DFT results

1. trigonal W$_{2}$C in P-31m, one Cl atom captured by the C monovacancy, energetically preferred site on the carbon sublattice, chlorine adjacent to 6 W and 7 C: RPBE on rescaled r2SCAN geometries (remark: not checked against measurements; includes the vacancy's move to another kind of site) binding energy of interstitial Cl to the vacancy (positive if they attract, without zero-point energy) 0.87 eV, binding energy of interstitial Cl to the vacancy (positive if they attract, with zero-point energy from r2SCAN) 0.87 eV
2. hexagonal VN in P-6m2, Cl at a vacancy trap on the V sublattice, Cl coordinated by 6 N and 3 V: RPBE on rescaled r2SCAN geometries (remark: not checked against measurements; the lowest interstitial has a host atom off its site, which may take a high barrier to reach; in the undisturbed crystal it would dissolve less, bind to vacancies much more strongly and perhaps move faster; the small cell strains the interstitial, raising its energy) binding energy of interstitial Cl to the vacancy (positive if they attract, without zero-point energy) 3.29 eV, binding energy of interstitial Cl to the vacancy (positive if they attract, with zero-point energy from r2SCAN) 3.33 eV
3. cubic WN in Pm-3m, one Cl atom captured by the N monovacancy, Cl coordinated by 4 W and 8 N: PBEsol on rescaled r2SCAN geometries (remark: not checked against measurements; the lowest interstitial has a host atom off its site, which may take a high barrier to reach; in the undisturbed crystal it would dissolve less, bind to vacancies much more strongly and perhaps move faster) binding energy of interstitial Cl to the vacancy (positive if they attract, without zero-point energy) 3.26 eV, binding energy of interstitial Cl to the vacancy (positive if they attract, with zero-point energy from r2SCAN) 3.26 eV
4. tetragonal IrO$_{2}$ in P4$_{2}$/mnm, one Cl atom captured by the O monovacancy, Cl coordinated by 3 Ir and 5 O: PBEsol on rescaled r2SCAN geometries (remark: not checked against measurements) binding energy of interstitial Cl to the vacancy (positive if they attract, without zero-point energy) 6.41 eV, binding energy of interstitial Cl to the vacancy (positive if they attract, with zero-point energy from r2SCAN) 6.41 eV
5. hexagonal Ti$_{2}$AlN in P6$_{3}$/mmc, one Cl atom captured by the Ti monovacancy, 3-fold Ti-coordinated Cl, one Al atom transferred from the Al to the Ti sublattice: RPBE on rescaled r2SCAN geometries (remark: not checked against measurements) binding energy of interstitial Cl to the vacancy (positive if they attract, without zero-point energy) 2.40 eV, binding energy of interstitial Cl to the vacancy (positive if they attract, with zero-point energy from r2SCAN) 2.41 eV